HfSn(PO₄)₂ (C2/m) was studied in r2SCAN, where its elastic modulus c11 equals 98.1 GPa, its elastic modulus c12 equals 53.4 GPa, its elastic modulus c13 equals 36.6 GPa, its elastic modulus c22 equals 202 GPa, its elastic modulus c23 equals 59.8 GPa and its elastic modulus c33 equals 109 GPa. Ca3Cu3Zn (C2/m) was studied in r2SCAN, where its elastic modulus c46 equals 3.3 GPa.